Calculated properties

r²SCAN predicts that cubic Al2RuPd (space group No. 225) has an electronic DOS in a window of about ±0.2 eV centered on the Fermi energy of 0.330 states/eV per atom.
OFR2 predicts that tetragonal YTiSi (space group No. 129) has an electronic DOS in a window of about ±0.2 eV centered on the Fermi energy of 0.996 states/eV per atom.
r²SCAN+SOC predicts that ZrAuAl (space group P63mc) (on the lattice of ZrAuGa) has an electronic DOS in a window of about ±0.2 eV centered on the Fermi energy of 0.267 states/eV per atom.
HISS predicts that 2H-NbS2 (space group No. 194) (under uniaxial strain of +1% in the [11-20] direction) has an electronic DOS in a window of about ±0.2 eV centered on the Fermi energy of 0.760 states/eV per atom.
WC predicts that tetragonal V3Mo (space group No. 123) has an electronic DOS in a window of about ±0.2 eV centered on the Fermi energy of 1.433 states/eV per atom and an average electron speed at the Fermi level of 3.799 10⁵ m/s.
SCAN+rVV10 gives ScSi2 (space group Cmcm) an electronic DOS in a window of about ±0.2 eV centered on the Fermi energy of 0.354 states/eV per atom.
r²SCAN predicts that Sc2Ag3 (space group I4/mmm) (at 10 GPa) has an electronic DOS in a window of about ±0.2 eV centered on the Fermi energy of 0.580 states/eV per atom.
SOGGA predicts that trigonal SrLuPt2Ga2 (space group No. 164) has an electronic DOS in a window of about ±0.2 eV centered on the Fermi energy of 0.524 states/eV per atom.
LDA (VWN) predicts that orthorhombic ZnRuGa (space group No. 47) (in the MgRuGa lattice) has an electronic DOS in a window of about ±0.2 eV centered on the Fermi energy of 0.524 states/eV per atom and an average electron speed at the Fermi level of 5.361 10⁵ m/s.
MS2 gives hexagonal YZnGa (space group No. 186) (P = 4 GPa) an electronic DOS in a window of about ±0.2 eV centered on the Fermi energy of 0.177 states/eV per atom.
rSCAN predicts that B2 NiMn (under uniaxial strain of -1.6% in the [110] direction) has an electronic DOS in a window of about ±0.2 eV centered on the Fermi energy of 0.492 states/eV per atom, an average electron speed at the Fermi level of 4.419 10⁵ m/s, a spin polarization ratio near the Fermi energy of -35.59 % and a largest single-site spin moment (m_max) of 3.829 Bohr magnetons.
GGA-PBEsol predicts that orthorhombic NiSi2 (space group No. 58) (in the PtSi2 lattice) has an electronic DOS in a window of about ±0.2 eV centered on the Fermi energy of 0.410 states/eV per atom.